With r2SCAN+rVV10, we obtain for a ferroelectric o-phase (Pca21) Hf$_{0.5}$Zr$_{0.5}$O$_2$ (111) layer between two grounded Ru (0001) contacts (6 cation planes thick, ordered alloy, hcp Ru strained to fit the film, abrupt single-domain model, polarization counted from cubic fluorite, with Sr in place of all the outermost cations and 1 O removed for each outermost cation at its top interface, polarized away from the top interface, polarity named as it started, at the interface that the polarization points away from) (remark: not checked against measurements; the film didn't stay uniform, so its phase and any polarization are only the starting ones; the film reconstructed here) an interface distance d from the film's terminal cations to the electrode's first atomic layer of 3.08 Å, an intralayer buckling of the electrode's 1st layer of 0.13 Å and a Bader charge per unit area of the electrode half nearer the interface of -0.01 e/nm².